Calculated properties

1. Sc3Ti2Si3 (P63/mcm): r²SCAN volume 17.7 Å³ per atom
2. CsIn3Al2Te8 (C2/m): r²SCAN+rVV10 volume 34.0 Å³ per atom
3. MgPd2H2 (I4/mmm): r²SCAN volume 10.3 Å³ per atom
4. LiNiSb (R-3m): r²SCAN volume 18.5 Å³ per atom
5. Cu2GeS3 (C2221), no spin: HSE06 volume 18.6 Å³ per atom
6. CsScO2 (P6_3/mmc): HSE06 volume 16.0 Å³ per atom
7. Th5IrTe4 (C2/m): r²SCAN+rVV10 volume 30.8 Å³ per atom
8. NaAsTe2 (R-3m): r²SCAN volume 28.7 Å³ per atom
9. XeO2F2 (Cmcm): r²SCAN+rVV10 volume 15.6 Å³ per atom
10. UZr3C4 (I4/mmm): r²SCAN volume 13.7 Å³ per atom
11. Y2Ag (I4/mcm): r²SCAN+rVV10 volume 27.4 Å³ per atom
12. Ag2CuTaSe4 (P-42m): PBE volume 28.2 Å³ per atom